DFT results

Ti4Si3Ge [P2/m], +1% biaxial strain in the (001) plane | LDA | near-Fermi-level density of states (DOS, window half-width ≈ 0.2 eV) 0.546 states/eV per atom
MgZnO2 [Pmn21] | LDA | volume 11.5 Å^3/atom
ordered In1.5Al0.5O3 [#146], -0.8% uniaxial strain parallel to [0001] | PBE | calculated lowest direct band-gap energy E_dir 1.756 eV
CoIr [#166], under biaxial strain of +1% in the (0001) plane, other dimensions fixed | PBEsol | mean nearest-neighbour distance 2.577 Å | minimum first-shell distance around Ir 2.577 Å | maximum distance from Ir to its first-shell neighbors 2.661 Å